1. reaction in water from reactants B(OH)2(NHBH2) and H3PO4 to products BH2(NH2) and P(O)(OH)2(OB(OH)2), undissociated molecules at 1 mol/L in pure water, no explicit solvent: LC-ωPBE-D3(BJ)/SMD//B3LYP-D4 (remark: checked against only a few measurements) Gibbs free energy of reaction at 25 °C -27.9 kJ/mol
2. the aqueous reaction H2O2 + SiH(OH)2(GeH3) → H2O + SiH(OH)2(OGeH3), undissociated molecules at 1 mol/L in pure water, no explicit solvent: LC-ωPBE-D3(BJ)/SMD//B3LYP-D4 (remark: checked against only a few measurements) Gibbs free energy of reaction at 25 °C -467.4 kJ/mol
3. the aqueous reaction H2O + GeH2F(GeH3) → H2 + GeHF(OH)(GeH3), undissociated molecules at 1 mol/L in pure water, no explicit solvent: LC-ωPBE-D3(BJ)/SMD//B3LYP-D4 (remark: checked against only a few measurements) Gibbs free energy of reaction at 25 °C -14.3 kJ/mol
4. aqueous substitution reaction between H3PO4 and Si(OH)3(N(SiH3)2) yielding Si(OH)3(OP(O)(OH)2) and SiH3(NHSiH3), undissociated molecules at 1 mol/L in pure water, no explicit solvent: ωB97M-V/SMD//B3LYP-D4 (remark: checked against only a few measurements) Gibbs free energy of reaction at 25 °C -32.2 kJ/mol, change in electronic energy on reaction -31.3 kJ/mol
5. aqueous reaction CH3C(O)OOH + H16OSi10 (SMILES O[SiH]1[SiH]2[SiH2][SiH]3[SiH2][SiH]([SiH2]2)[SiH2][SiH]1[SiH2]3) → CH3COOH + H16O2Si10 (SMILES O[SiH]1O[SiH]2[SiH2][SiH]3[SiH2][SiH]([SiH2]2)[SiH2][SiH]1[SiH2]3), undissociated molecules at 1 mol/L in pure water, no explicit solvent: PBE0-D3(BJ)/SMD//B3LYP-D4 (remark: checked against only a few measurements) Gibbs free energy of reaction at 25 °C -473.2 kJ/mol
6. aq. reaction producing CH3COOH + SiH(SiH3)2(OSiH2OH) from CH3C(O)OOH + SiH(SiH3)2(SiH2OH), undissociated molecules at 1 mol/L in pure water, no explicit solvent: ωB97M-V/SMD//B3LYP-D4 (remark: checked against only a few measurements) Gibbs free energy of reaction at 25 °C -514.6 kJ/mol, change in electronic energy on reaction -522.7 kJ/mol
7. the aqueous reaction H2O + Ti(OH)3(NHTi(OH)3) → Ti(OH)3(NH2) + Ti(OH)4, undissociated molecules at 1 mol/L in pure water, no explicit solvent: ωB97M-V/C-PCM//B3LYP-D4 (remark: checked against only a few measurements) Gibbs free energy of reaction at 25 °C -82.9 kJ/mol
8. reaction of Si(OH)3(OAl(OH)2(H2O)) with H2O2 in water to yield Al(OH)2(OOH)(H2O) and Si(OH)4, undissociated molecules at 1 mol/L in pure water, no explicit solvent: ωB97M-V/SMD//B3LYP-D4 (remark: checked against only a few measurements) Gibbs free energy of reaction at 25 °C 30.7 kJ/mol, change in electronic energy on reaction 42.8 kJ/mol
9. aq. reaction producing Ge(OH)(SiH3)3 + SiH4 from H2O + Ge(SiH3)4, undissociated molecules at 1 mol/L in pure water, no explicit solvent: LC-ωPBE-D3(BJ)/SMD//B3LYP-D4 (remark: checked against only a few measurements) Gibbs free energy of reaction at 25 °C 28.1 kJ/mol
10. aq. reaction producing HCl + Si(OH)(OSiH3)3 from HOCl + SiH(OSiH3)3, undissociated molecules at 1 mol/L in pure water, no explicit solvent: PBE0-D3(BJ)/SMD//B3LYP-D4 (remark: checked against only a few measurements) Gibbs free energy of reaction at 25 °C -353.1 kJ/mol
11. aq. reaction producing SiH2(OH)2 + PH3 from H2O + SiH2(OH)(PH2), undissociated molecules at 1 mol/L in pure water, no explicit solvent: LC-ωPBE-D3(BJ)/SMD//B3LYP-D4 (remark: checked against only a few measurements) Gibbs free energy of reaction at 25 °C -79.0 kJ/mol
12. aq. reaction producing H2O + SiF3(OH) from SiHF3 + H2O2, undissociated molecules at 1 mol/L in pure water, no explicit solvent: PBE0-D3(BJ)/SMD//B3LYP-D4 (remark: checked against only a few measurements) Gibbs free energy of reaction at 25 °C -437.4 kJ/mol
13. aqueous reaction CH3C(O)OOH + H13FSi9 (SMILES F[Si]12[SiH2][SiH]3[SiH2][SiH]([SiH2][SiH]1[SiH2]3)[SiH2]2) → CH3COOH + H13FOSi9 (SMILES F[Si]12O[SiH2][SiH]3[SiH2][SiH]([SiH2][SiH]1[SiH2]3)[SiH2]2), undissociated molecules at 1 mol/L in pure water, no explicit solvent: PBE0-D3(BJ)/SMD//B3LYP-D4 (remark: checked against only a few measurements) Gibbs free energy of reaction at 25 °C -483.0 kJ/mol
14. transformation of H3PO4 + Ga(OH)2(SbH2)(H2O) into P(O)(OH)2(OGa(OH)2(H2O)) + SbH3 with H2O as the solvent, undissociated molecules at 1 mol/L in pure water, no explicit solvent: ωB97M-V/SMD//B3LYP-D4 (remark: checked against only a few measurements) Gibbs free energy of reaction at 25 °C -35.5 kJ/mol, change in electronic energy on reaction -39.2 kJ/mol
15. the aqueous reaction Si(OH)2(OSiH3)(CH=CH2) + H2O → Si(OH)3(CH=CH2) + SiH3(OH), undissociated molecules at 1 mol/L in pure water, no explicit solvent: ωB97M-V/SMD//B3LYP-D4 (remark: checked against only a few measurements) Gibbs free energy of reaction at 25 °C 5.2 kJ/mol, change in electronic energy on reaction 19.0 kJ/mol
16. aq. reaction producing ZrF3(OOH) + Zr(OH)3(NH2) from H2O2 + Zr(OH)3(NHZrF3), undissociated molecules at 1 mol/L in pure water, no explicit solvent: DLPNO-CCSD(T)/CBS//B3LYP-D4 plus ωB97M-V/SMD solvation (remark: checked against only a few measurements) Gibbs free energy of reaction at 25 °C -85.6 kJ/mol
17. conversion of Ga(OH)2(NHGa(OH)2(H2O))(H2O) into Ga(OH)2(NH2)(H2O) and GaCl(OH)2(H2O) by reaction with HCl in water, undissociated molecules at 1 mol/L in pure water, no explicit solvent: DLPNO-CCSD(T)/CBS//B3LYP-D4 plus ωB97M-V/SMD solvation (remark: checked against only a few measurements) Gibbs free energy of reaction at 25 °C -78.5 kJ/mol
18. aq. reaction producing Si(OH)2(AsH2)(SiH3) + H2 from H2O + SiH(OH)(AsH2)(SiH3), undissociated molecules at 1 mol/L in pure water, no explicit solvent: PBE0-D3(BJ)/SMD//B3LYP-D4 (remark: checked against only a few measurements) Gibbs free energy of reaction at 25 °C -70.4 kJ/mol
19. the aqueous reaction Si(OH)3(CH3) + NH2OH → CH4 + Si(OH)3(ONH2), undissociated molecules at 1 mol/L in pure water, no explicit solvent: LC-ωPBE-D3(BJ)/SMD//B3LYP-D4 (remark: checked against only a few measurements) Gibbs free energy of reaction at 25 °C -78.8 kJ/mol
20. aq. reaction producing SiH2F(OH) + SiH(OH)3 from HF + Si(OH)3(SiH2OH), undissociated molecules at 1 mol/L in pure water, no explicit solvent: DLPNO-CCSD(T)/CBS//B3LYP-D4 plus ωB97M-V/SMD solvation (remark: checked against only a few measurements; the continuum hydrates HF too weakly) Gibbs free energy of reaction at 25 °C -165.5 kJ/mol
21. aq. reaction producing H2O + Si(OH)3(SiH3) from H2O2 + SiH(OH)2(SiH3), undissociated molecules at 1 mol/L in pure water, no explicit solvent: r2SCAN-D4/SMD//B3LYP-D4 (remark: checked against only a few measurements) Gibbs free energy of reaction at 25 °C -447.5 kJ/mol
22. aq. reaction producing GeH3(OH) + GeCl(OH)3 from HCl + Ge(OH)3(OGeH3), undissociated molecules at 1 mol/L in pure water, no explicit solvent: LC-ωPBE-D3(BJ)/SMD//B3LYP-D4 (remark: checked against only a few measurements) Gibbs free energy of reaction at 25 °C -25.3 kJ/mol
23. reaction in water from reactants H3PO4 and Si(OH)4 to products H2O and Si(OH)3(OP(O)(OH)2), undissociated molecules at 1 mol/L in pure water, no explicit solvent: ωB97M-V/SMD//B3LYP-D4 (remark: checked against only a few measurements) Gibbs free energy of reaction at 25 °C 7.4 kJ/mol, change in electronic energy on reaction -11.2 kJ/mol
24. aqueous reaction HF + H8O12Si4 (SMILES O[Si]1(O)O[Si](O)(O)O[Si](O)(O)O[Si](O)(O)O1) → Si(OH)3(OSi(OH)2(OSi(OH)2(OSiF(OH)2))), undissociated molecules at 1 mol/L in pure water, no explicit solvent: LC-ωPBE-D3(BJ)/SMD//B3LYP-D4 (remark: checked against only a few measurements; the continuum hydrates HF too weakly) Gibbs free energy of reaction at 25 °C -10.8 kJ/mol